PET-OMAD-S (machine-learned potential) predicts that Ir2TiZn [Fm-3m] (-2.4% (111) biaxial strain, out-of-plane dimension fixed) has a lowest zone-center optical phonon frequency (negative if imaginary) of 178.1 cm-1.

AM05 predicts that AlVO3 [R32] ((0001) in-plane biaxial strain of +1%) has a magnetic moment of 0.40 μB/atom.

PBE gives a two-dimensional (2D) nanosheet of NbWS4 a ⟨d_NN⟩ of 2.431 Å, a vertical distance between the top and bottom atoms of 3.140 Å, an a of 3.273 Å, a b-axis length of 5.682 Å and a ⟨d_NN⟩ (W site, 6-fold coordination) of 2.429 Å.

HSE06@PBE predicts that Al2LiNaO4 [Pc] ((100) in-plane biaxial strain of -2%) has a calculated electronic band gap of 5.92 eV.

r²SCAN predicts that AlScLa2S6 [P4/mmm] has a ΔE_f of -1.86 eV per atom.

r²SCAN predicts that Sn2Cu3Ni3 [Pmm2] (+3% (100) biaxial strain, out-of-plane dimension fixed) has a ⟨d_NN⟩ of 2.612 Å, a d_min(Ni–first shell) of 2.611 Å and a distance from nickel to the furthest atom in its first coordination sphere of 2.814 Å.

LDA gives NbNi3 [Pm-3m] a magnetic moment of 0.00 μB/atom.

PBEsol gives Ga2CS [P3m1] ((10-10) in-plane biaxial strain of +3.6%) a lowest zone-center optical phonon frequency (negative if imaginary) of 97.60 cm-1.

rev-vdW-DF2 gives Si5C3 [Pm] (+2% axial strain in the [100] direction) a DOS within ~0.2 eV of E_F of 0.133 states/eV per atom, a strain energy of 4.637 meV atom⁻¹ and a uniaxial stress (tension positive) of 5.665 GPa.

PBE predicts that ZrTiVN3 [P3m1] (-1.6% uniaxial strain along [1-100]) has a DOS within ~0.2 eV of E_F of 0.511 states/eV per atom.

PBE predicts that Ge4Si3C [Pm] has an a of 6.556 Å, a b-axis length of 3.759 Å, a lattice parameter c of 6.584 Å, a mass density of 4.192 g/cm³, a ⟨d_NN⟩ of 2.207 Å and a β (conventional cell) of 109.2 °.

PBEsol predicts that Ti2N2O [Cmc21] (+2% axial strain in the [100] direction) has a strain energy of 2.163 meV atom⁻¹ and a uniaxial stress (tension positive) of 2.203 GPa.

PET-OMat-S (machine-learned potential) predicts that Ni8PdFe2Mn [P4mm] (+0.75% axial strain in the [001] direction) has a cell volume per atom of 11.5 A^3/atom.

PBEsol predicts that MoZrGeSi3 [Amm2] (under uniaxial strain of -2.25% in the [100] direction, other dimensions fixed) has a ⟨d_NN⟩ of 2.644 Å, a d_min(Mo–first shell) of 2.654 Å and a distance from molybdenum to the furthest atom in its first coordination sphere of 2.754 Å.

PET-MAD-S 1.6 (machine-learned potential) gives Ta2ScLuSe8 [Cm] a cell volume per atom of 27.2 A^3/atom.

PBEsol predicts that PdPtF8 [C2] (-0.5% axial strain in the [100] direction) (remark: doubtful: the k-points may have missed a band edge, or a crossing of bands) has an average electron effective mass of 3.66 m₀.

rVV10 gives MoW2TaS8 [P-6m2] a DOS within ~0.4 eV of E_F of 0.175 states/eV per atom.

PBE predicts that HfWSiPd [Pmmm] (at 2.5 GPa) has a cell volume per atom of 15.9 A^3/atom.

PBE predicts that GaInLu2O6 [P-6m2] has an a of 3.551 Å, a lattice parameter c of 11.98 Å, a mass density of 8.000 g/cm³ and a ⟨d_NN⟩ of 2.070 Å.

LDA predicts that Ni3CoSi8 [C2/m] has a d_min(Si–first shell) of 2.278 Å and a distance from silicon to the furthest atom in its first coordination sphere of 2.671 Å.

HSE06 gives rhombohedral barium titanium oxide (+2% axial strain in the [0001] direction) a calculated electronic band gap of 4.16 eV. As measured, unstrained BaTiO3 (P4mm) has a band gap of 3.23 eV.

r²SCAN predicts that C7Si [P3m1] has a cell volume per atom of 6.8 A^3/atom.

SCAN gives SnTiBa2O6 [P4/mmm] ((110) in-plane biaxial strain of +2%) an average electron effective mass of 0.39 m₀.

PBE predicts that HZO (HfZrO4) [P-4m2] ((001) in-plane biaxial strain of -1.5%) (remark: without LO-TO splitting) has a highest optical phonon frequency at Γ of 672 cm-1.